Task: estimate the r²SCAN result for Ni4Pt intermetallic (I4/m).
Answer: imaginary part of the interband dielectric function at 3 eV 11 and imaginary part of the interband dielectric function at 5 eV 5.1

Task: estimate the r²SCAN+rVV10 result for Rb2PtI5 (rubidium platinum iodide) (Cmmm).
Answer: imaginary part of the interband dielectric function at 3 eV 1.1 and imaginary part of the interband dielectric function at 5 eV 1.6

Task: estimate the r²SCAN result for Sr4Pt3Si (Pmm2).
Answer: imaginary part of the interband dielectric function at 0.5 eV 22, imaginary part of the interband dielectric function at 0.75 eV 21, imaginary part of the interband dielectric function at 1 eV 14, imaginary part of the interband dielectric function at 1.25 eV 14, imaginary part of the interband dielectric function at 1.5 eV 13 and imaginary part of the interband dielectric function at 2 eV 11

Q: What does r²SCAN give for LaMg4In15 intermetallic (P4/mmm)?
A: The imaginary part of the interband dielectric function at 0.5 eV is 208, the imaginary part of the interband dielectric function at 0.75 eV is 128, the imaginary part of the interband dielectric function at 1 eV is 81, the imaginary part of the interband dielectric function at 1.25 eV is 55, the imaginary part of the interband dielectric function at 1.5 eV is 37 and the imaginary part of the interband dielectric function at 2 eV is 17.